NbVAs4 [Cm, #8] | PET-OMat-S (machine-learned potential) (remark: without LO-TO splitting) | highest phonon wavenumber at q = 0 (without LO–TO splitting): 287 cm^-1
ordered Mg0.5Cd0.5Cl2 [C2/m, #12] | PBE+D3(BJ) (remark: without LO-TO splitting) | highest phonon wavenumber at q = 0 (without LO–TO splitting): 297 cm^-1
CdPdO2 [Pmna, #53] | GGA-PBE (remark: without LO-TO splitting) | highest phonon wavenumber at q = 0 (without LO–TO splitting): 555 cm^-1
Hf3As2S3 [P-62m, #189] | MACE-MPA-0 (machine-learned potential) (remark: without LO-TO splitting) | highest phonon wavenumber at q = 0 (without LO–TO splitting): 335 cm^-1
Cd2Mn3Te5 [R3m] | PET-OMat-S (machine-learned potential) (remark: not the ground state; without LO-TO splitting) | highest phonon wavenumber at q = 0 (without LO–TO splitting): 191 cm^-1
ordered AlP0.2As0.8 [R3m, #160] | GGA-PBE (remark: without LO-TO splitting) | highest phonon wavenumber at q = 0 (without LO–TO splitting): 426 cm^-1
BaRh2AsP [I4mm, #107] | PET-MAD-S 1.6 (machine-learned potential) (remark: without LO-TO splitting) | highest phonon wavenumber at q = 0 (without LO–TO splitting): 331 cm^-1
Zn2PBr [R3m, #160] | LDA (remark: without LO-TO splitting) | highest phonon wavenumber at q = 0 (without LO–TO splitting): 363 cm^-1